{"formula": "L12 Ag3In", "case": "In-site Mn, substitution level 1/8", "xc": "HSE", "remark": "doubtful", "ΔE_sub [eV]": 0.1}
{"formula": "YCu4Ga6", "sg": "P-6m2, #187", "case": "Ga-site Ge (12-fold site), substitution level 1/18", "xc": "GGA-PBEsol", "ΔE_sub [eV]": 0.4}
{"formula": "PtSeTe", "sg": "C2/m, #12", "case": "Te-site Br, substitution level 1/12", "xc": "r²SCAN", "remark": "doubtful: it includes the strain energy of another functional's geometry", "ΔE_sub [eV]": 0.1}
{"formula": "D022 niobium trialuminide", "sg": "I4/mmm, #139", "case": "Nb-site Rh, substitution level 1/9", "xc": "OFR2", "remark": "doubtful: it includes the strain energy of another functional's geometry", "ΔE_sub [eV]": 0.4}